Simulation summary

Within PBEsol, Sn2Sr in R-3m, No. 166 is found to have a modulus of elasticity in shear of 22 GPa and a Young's modulus of 56 GPa.